* elementary step SiF<sub>3</sub>N(CH<sub>3</sub>)<sub>2</sub>* + * → N(CH<sub>3</sub>)<sub>2</sub>* + SiF<sub>3</sub>* on Si-terminated NbSi<sub>2</sub>(10-12): RPBE//rev-vdW-DF2 (remark: DFT didn't follow the whole path; the reactant is unbound in this method, so this means little) activation barrier from the adsorbed reactant 0.83 eV
* gas-phase dissociative electron attachment e⁻ + BMe2I → BMeI⁻ + CH3: r2SCAN-D4//ωB97X-D3(BJ) (remark: not checked against measurements) thermochemical threshold energy at 0 K 3.32 eV
* InGaZnO<sub>4</sub> in P2/m, #10, Zn–Si defect pair (Zn<sub>Ga</sub>–Si<sub>Ga</sub>), Ga and Zn ordered in rows, charge 0, C1 symmetry, local vibrational mode: the 4th highest of 4: DFT-r2SCAN (remark: its lab check passed, but had no case like this) isotope shift of the harmonic wavenumber (³⁰Si in place of ²⁸Si at the defect's Si) -7.7 cm-1
* TaCl adsorbate on an ε-TaN(10-11) slab with N termination: rev-vdW-DF2 net Bader charge on the adsorbate 0.69 e, work function change on adsorption (one adsorbate per 1.12 nm²) 0.48 eV, highest harmonic wavenumber of the adsorbate 368 cm-1
* SiHF<sub>3</sub> on Si-terminated CoSi<sub>2</sub>(111): detailed balance with unit sticking on optB88-vdW//rev-vdW-DF2 (remark: the same calculation in rev-vdW-DF2 missed its lab check on binding energies) log10 of the desorption rate constant in s⁻¹ (200 °C) 12.8, log10 of the desorption rate constant in s⁻¹ (300 °C) 13.1, log10 of the desorption rate constant in s⁻¹ (400 °C) 13.2
* hydroxylated (0001) surface of α-Al<sub>2</sub>O<sub>3</sub> at a bridging OH coverage of 15.3 nm⁻², band of the O-H stretch of OH bonded to two Al (the higher in wavenumber of 2 such; 3 modes per cell) at the reacting site before the step O-H* + HfI4 → O-HfI3* + HI, computational cell 1.4 nm² in area: r2SCAN+rVV10 (remark: such values missed their lab check in r2SCAN+rVV10) harmonic wavenumber (intensity-weighted mean) 3865 cm-1, anharmonic wavenumber (Morse estimate) 3678 cm-1, harmonic wavenumber with D in place of H 2813 cm-1
* gaseous TiCl3(OtBu): PBE0-D3(BJ) dipole moment 4.39 D, HOMO energy -8.91 eV, calculated HOMO-LUMO gap 6.17 eV, zero-point energy 341.8 kJ/mol, standard entropy at 298 K 485 J/(mol K), harmonic wavenumber of the strongest infrared band 1098 cm-1
* gas-phase dissociation InMe(NiPr2)⁺ → InMe⁺ + NiPr2: ωB97M-V//ωB97X-D3(BJ) (remark: not checked against measurements) dissociation energy at 0 K 2.93 eV
* [NbO(C<sub>3</sub>H<sub>2</sub>O<sub>4</sub>)(OH)<sub>2</sub>(H<sub>2</sub>O)]⁻(aq), distorted octahedral, singlet, ligand bound by 2 carboxyl O; ligand, in any protonation state: malonate: ωB97M-V/SMD//B3LYP-D4 with no outer waters lowest Wiberg bond order from Nb to the ligand's carboxyl O 0.45, highest Wiberg bond order from Nb to the ligand's carboxyl O 0.46, Wiberg bond order from Nb to oxo 1.84, lowest Wiberg bond order from Nb to hydroxide 0.81, highest Wiberg bond order from Nb to hydroxide 0.82, Wiberg bond order from Nb to water 0.16
* clean Si(100)-p(2×2) with buckled dimers, reaction Ge2H6 → GeH2(GeH3)* + H*, 1.18 nm² slab cell, gas phase at 10 Pa: transition-state theory on optB88-vdW//r2SCAN+rVV10 (remark: r2SCAN+rVV10 missed its lab check on sticking probabilities; a lower path may exist; with estimated vibrations) Arrhenius activation energy of the reaction from the adsorbed state (250 °C) 0.30 eV, log10 of the rate constant of the reaction from the adsorbed state in s⁻¹ (250 °C) 11.1, log10 of the reverse rate constant in s⁻¹ (250 °C) -5.1, log10 of the reaction probability per collision (250 °C) 0.0
* clean Ru(0001) surface, HfI4 adsorbed on a full inhibitor layer of acetylacetone (enol) (bound by Hacac → C5H7O2* + ½ H2; 2.5 per nm²), 1.57 nm² of surface per supercell: transition-state theory on r2SCAN+rVV10 (remark: not checked against measurements; with estimated vibrations) Arrhenius activation energy of molecular desorption (250 °C) 0.65 eV, log10 of the prefactor of molecular desorption in s⁻¹ (250 °C) 17.8, log10 of the rate constant of molecular desorption in s⁻¹ (150 °C) 10.0, log10 of the rate constant of molecular desorption in s⁻¹ (250 °C) 11.5, log10 of the rate constant of molecular desorption in s⁻¹ (350 °C) 12.5
* isolated system of one neutral potassium atom and one neutral bismuth atom, state: lowest found, energy reference: free atoms: scalar-relativistic r2SCAN (remark: not checked against measurements; lacks spin-orbit coupling, which matters here) interaction energy (1.1 Å apart) 136.7 eV, interaction energy (1.2 Å apart) 94.32 eV, interaction energy (1.3 Å apart) 65.40 eV, interaction energy (1.4 Å apart) 45.43 eV, interaction energy (1.5 Å apart) 31.60 eV, interaction energy (1.6 Å apart) 22.04 eV
* gaseous SiCl2(NEt2), name: dichloro(diethylamido)silicon: binary-encounter-Bethe (BEB) theory on Hartree-Fock orbitals with an ωB97M-V threshold (remark: not checked against measurements) total electron-impact ionization cross section at 8 eV 0.0604 Å², total electron-impact ionization cross section at 10 eV 0.342 Å², total electron-impact ionization cross section at 12 eV 0.744 Å², total electron-impact ionization cross section at 15 eV 2.40 Å², total electron-impact ionization cross section at 20 eV 7.12 Å², total electron-impact ionization cross section at 30 eV 14.1 Å²
* one F atom replacing one O atom in amorphous In-Zn oxide (In:Zn atomic ratio 1:2), O site, originally CN = 4 with r(Zn–O) = 1.96, 2.03 Å and r(In–O) = 2.06, 2.46 Å: DD-PBE0 (remark: a learned potential made the glass; not checked against measurements; one site in one model) reaction energy of filling the O vacancy (negative if favourable) (from ½F2, charge 0 when empty and +1 when filled, Fermi level at the conduction band minimum) -3.62 eV, reaction energy of filling the O vacancy (negative if favourable) (from ½F2, charge +2 when empty and +1 when filled, Fermi level at the conduction band minimum) -6.15 eV
* CoCl<sub>2</sub> (10-14), reaction Co(HCOO)2* → Co vacancy + Co(HCOO)2(g) at a top Co atom (originally bonded to 5 Cl), periodic surface cell, 1.49 nm² in area: rev-vdW-DF2//r2SCAN+rVV10 (remark: not checked against measurements) desorption energy of the etch product 2.00 eV
* ZrO<sub>2</sub> (polar orthorhombic, No. 29) doped with Al and W on 6.25% and 3.12% of the cation sites respectively, relaxed lattice parameters and positions (zero stress), one Zr<sub>29</sub>Al<sub>2</sub>WO<sub>64</sub> SQS, no configurational averaging: DFT (LDA) (remark: not checked against measurements; uncertain, as one strain is very soft) Hill bulk modulus 208 GPa, Hill shear modulus 102 GPa
* V_O defect in the interface region of Al<sub>2</sub>O<sub>3</sub> on Al<sub>0.25</sub>Ga<sub>0.75</sub>N(0001), 0.8 Å into the amorphous Al2O3 from interface 1, the Ga face, (0001), of Al0.25Ga0.75N against Al2O3, total charge 0, reaction: the O vacancy + H2 → 2 H on its cations: r2SCAN+rVV10 (remark: one path at one site in one model; an end point may not be fully relaxed; the path dips below its end; the products have a lower arrangement; not checked against measurements) reaction energy (final less initial state) -0.28 eV
* PtSi in Pnma, #62, freestanding 0.6-nm-thick (001)-oriented thin film, 8-atomic-layer slab, both surfaces Si-terminated, unrelaxed spacing of 0.66 Å to the subsurface Pt layer, T = 300 K, transport along [010]: RPBE on rescaled r2SCAN geometries (remark: not checked against measurements) ballistic conductance per width (Fermi level shifted by -0.2 eV) 7.64 G₀/nm, ballistic conductance per width (Fermi level shifted by -0.1 eV) 6.83 G₀/nm, ballistic conductance per width (Fermi level shifted by +0.1 eV) 6.58 G₀/nm, ballistic conductance per width (Fermi level shifted by +0.2 eV) 6.28 G₀/nm
* AlCl3/α-cristobalite SiO2(101) with 4.9 OCH3 nm⁻², coverage 0.61 per nm², reacted: split into AlCl2 (on O) and CH3Cl (with CH3 from the surface, unbound), 1 Al-Cl bond opened: RPBE-D3//r2SCAN+rVV10 (remark: not checked against measurements; counts from the monomer, though the vapour can be largely dimers; other products may be lower) reactive adsorption energy from the gas (negative if exothermic) -1.41 eV
* the aqueous cleavage of the Si-O bond of Si(OH)F2-OSiH3 (a cluster model of SiO2) by HF2⁻, 2 further explicit waters, etchant at 1 mol/L, associative path: ωB97M-V/SMD//B3LYP-D4 (remark: this method missed its lab check) Gibbs energy of the reactant complex relative to the separated reactants (25 °C) 10.7 kJ/mol, Gibbs energy of the first transition state relative to the separated reactants (Si-F forms, 25 °C) 15.9 kJ/mol, Gibbs energy of the first intermediate relative to the separated reactants (adduct, 25 °C) -7.5 kJ/mol, Gibbs energy of the second transition state relative to the separated reactants (Si-F forms and 3 H transfers, 25 °C) 27.0 kJ/mol, Gibbs energy of the second intermediate relative to the separated reactants (adduct, 25 °C) -26.6 kJ/mol, Gibbs energy of the third transition state relative to the separated reactants (3 H transfers, 25 °C) 12.8 kJ/mol
* bare RuAl(110) following fluorine adsorption, 12.0 × 10¹⁴ cm⁻² F added, periodic surface cell, 1.00 nm² in area: r2SCAN+rVV10 (remark: a rebuilt layer, which a real surface needn't reach; r2SCAN+rVV10's magnetism here may be an artefact) mean Bader charge before the modification (lifted surface Al bonded to 3 F of the added atoms) 1.72 e, mean Bader charge after the modification (lifted surface Al bonded to 3 F of the added atoms) 2.33 e, mean length of the intact back bonds to Ru before the modification (lifted surface Al bonded to 3 F of the added atoms) 2.578 Å, mean length of the intact back bonds to Ru after the modification (lifted surface Al bonded to 3 F of the added atoms) 2.633 Å
* oxygen vacancy near the a-HfO<sub>2</sub>/a-In<sub>3</sub>GaZn<sub>2</sub>O<sub>8</sub> interface, a-In<sub>3</sub>GaZn<sub>2</sub>O<sub>8</sub> side, 5.5 Å from interface 2, local coordination 1 Ga + 1 In + 1 Zn: HISS (remark: one site in one model; a metastable level in HSE06; the glass itself may hold the carrier; the same calculation in HSE06 missed its lab check) transition level above valence band of amorphous In3GaZn2O8 (+1/0) 2.80 eV
* 2H-WSe<sub>2</sub>, vacancy–Cl defect pair (V<sub>Se</sub>–Cl<sub>Se</sub>), 2H polytype, at the measured lattice, charge +1, atom: W with 1 Cl at 2.43 Å and 4 Se at 2.52 to 2.53 Å, 2.4 Å from the defect: PBEsol ΔSCF on r2SCAN geometries (remark: such values missed their lab check, which had only other elements) core-level W 4f binding-energy shift (relative to the perfect crystal) 0.62 eV
* the reaction O2* → 2 O* on Rh(111) precovered with 6.0 Cl per nm², 1.01 nm² cell: harmonic transition-state theory on r2SCAN+rVV10//rev-vdW-DF2 (remark: the same calculation in rev-vdW-DF2 missed its lab check on clean surfaces' barriers; any barrier to entering the layer is left out; the slab's lower magnetic state isn't used) log10 of the reaction probability per collision from the gas (300 °C, if the layer doesn't block it) 0.0